formula, space group, functional, EPC constant λ
L12 ScAl3, "Pm-3m, cubic", linear response in r²SCAN, 0.20
ZrCu4In, "F-43m, cubic", linear response in PBEsol, 0.38
Li2Ca, "Fd-3m, cubic", linear response in PBEsol, 0.23
CaTi2N3, "P-3m1, trigonal", linear response in r²SCAN, 0.81
HfZr3, Pm-3m, linear response in PBEsol, 1.22
CaRh2Ge2, "I4/mmm, tetragonal", linear response in PBEsol, 0.21
IrPtP, "F-43m, cubic", linear response in PBEsol, 0.91
Pt3Bi2, "R-3m, rhombohedral", linear response in PBEsol, 0.36